Simulation summary

Palladium replacing silicon at the Shockley partial of 30° character in silicon (Fd-3m) (Burgers vector 1/6⟨112⟩, line along ⟨110⟩, glide plane (111), core structure: glide set, with its core atoms paired along the line, one defect per 15.4 Å of line) was studied in HSE06 on r2SCAN geometries (remark: the same calculation in r2SCAN missed its lab check), where its dislocation binding energy for a Fermi level 0.16 eV above the valence band maximum, positive if attractive equals 1.13 eV and its dislocation binding energy for a Fermi level 1.11 eV above the valence band maximum, positive if attractive equals 1.48 eV.
Within r2SCAN meta-GGA, Ni_Si at the Si core of the basal-plane 90° Shockley partial dislocation in silicon carbide (P63mc) (4H polytype, Burgers vector 1/3⟨1-100⟩, line along ⟨11-20⟩, glide plane (0001), core structure: glide set, with the single-period reconstruction, one defect per 12.3 Å of line) (remark: this method missed its lab check in Si) is found to have a dislocation binding energy for a Fermi level 0.51 eV above the valence band maximum, positive if attractive of 3.00 eV and a dislocation binding energy for a Fermi level 2.07 eV above the valence band maximum, positive if attractive of 2.16 eV.